{"formula": "KNiV₃O₉", "sg": "P6̄c2", "xc": "DFT (PBEsol)", "bulk modulus B0 [GPa]": 47}
{"formula": "Y₄V₃SiO₁₆", "sg": "Cm", "xc": "r2SCAN+U", "bulk modulus B0 [GPa]": 140}
{"formula": "CaLu₂ZrS₆", "sg": "C2/c", "xc": "r2SCAN+rVV10", "bulk modulus B0 [GPa]": 47}
{"formula": "Heusler Ni₂ZnGe", "xc": "r2SCAN meta-GGA", "bulk modulus B0 [GPa]": 179}
{"formula": "SrCu9In2", "sg": "P4/mbm", "xc": "r2SCAN meta-GGA", "bulk modulus B0 [GPa]": 106}
{"formula": "ZrZnSi", "sg": "Pnma", "xc": "r2SCAN meta-GGA", "bulk modulus B0 [GPa]": 132}
{"formula": "Na₂CeO₃", "sg": "C2/m", "xc": "r2SCAN meta-GGA", "bulk modulus B0 [GPa]": 70}
{"formula": "BaFeO2", "sg": "P42/mmc", "xc": "r2SCAN+U", "bulk modulus B0 [GPa]": 109}
{"formula": "MgIrSn", "sg": "Fddd", "xc": "r2SCAN meta-GGA", "bulk modulus B0 [GPa]": 117}
{"formula": "Zn₄Fe₂O₇", "sg": "P2₁/m", "xc": "r2SCAN+U", "bulk modulus B0 [GPa]": 46}
{"formula": "BaSrCuGaO₃Se", "sg": "P4/nmm", "xc": "r2SCAN+rVV10", "bulk modulus B0 [GPa]": 97}
{"formula": "Zr₂N", "sg": "I4₁/amd", "xc": "r2SCAN meta-GGA", "bulk modulus B0 [GPa]": 169}
{"formula": "Li₈HfO₆", "sg": "R3̄", "xc": "r2SCAN meta-GGA", "bulk modulus B0 [GPa]": 106}
{"formula": "Zr₃TiSn₄O₁₂", "sg": "P1", "xc": "r2SCAN meta-GGA", "bulk modulus B0 [GPa]": 55}
{"formula": "Mo₄GaB₄", "sg": "P4̄m2", "xc": "r2SCAN meta-GGA", "bulk modulus B0 [GPa]": 283}
{"formula": "N2S4O2", "sg": "P-1", "xc": "r2SCAN+rVV10", "bulk modulus B0 [GPa]": 12}
{"formula": "Zr₃O", "sg": "R3̄c", "xc": "r2SCAN meta-GGA", "bulk modulus B0 [GPa]": 139}
{"formula": "TlPa₃O₈", "sg": "R3̄m", "xc": "r2SCAN+rVV10", "bulk modulus B0 [GPa]": 89}
{"formula": "BiInS2", "sg": "P21/m", "xc": "r2SCAN+rVV10", "bulk modulus B0 [GPa]": 48}
{"formula": "PbFe7(SO4)8(OH)7·H2O", "sg": "P1", "xc": "r2SCAN+U+rVV10", "bulk modulus B0 [GPa]": 65}
{"formula": "Mn₁₀B₄AsP", "sg": "I422", "xc": "r2SCAN meta-GGA", "bulk modulus B0 [GPa]": 165}
{"formula": "B-Nb₂O₅", "xc": "DFT (PBEsol)", "bulk modulus B0 [GPa]": 116}
{"formula": "Zr₂Nb₂C₃As", "sg": "P6₃/mmc", "xc": "DFT (PBEsol)", "bulk modulus B0 [GPa]": 231}
{"formula": "Ba₆Mg₁₁F₃₄", "sg": "P1̄", "xc": "r2SCAN meta-GGA", "bulk modulus B0 [GPa]": 67}
{"formula": "V4GaSiC2", "sg": "P-6m2", "xc": "r2SCAN meta-GGA", "bulk modulus B0 [GPa]": 203}
{"formula": "Hf₂ZrPbB₅", "sg": "P6̄m2", "xc": "DFT (PBEsol)", "bulk modulus B0 [GPa]": 139}
{"formula": "NaMg₆AlGe₃O₁₃(OH)F", "sg": "P1̄", "xc": "r2SCAN meta-GGA", "bulk modulus B0 [GPa]": 70}
{"formula": "Os₂BeSi₂", "sg": "I4/mmm", "xc": "DFT (PBEsol)", "bulk modulus B0 [GPa]": 256}
{"formula": "Cu₂NiAl", "sg": "Pmma", "xc": "r2SCAN meta-GGA", "bulk modulus B0 [GPa]": 167}
{"formula": "PbZr2GeO8", "sg": "I-42m", "xc": "r2SCAN meta-GGA", "bulk modulus B0 [GPa]": 188}
{"formula": "GaNbSi22O48", "sg": "C2", "xc": "r2SCAN+rVV10", "bulk modulus B0 [GPa]": 39}
{"formula": "BiMnO(PO₄)", "sg": "P2₁/c", "xc": "r2SCAN+U", "bulk modulus B0 [GPa]": 80}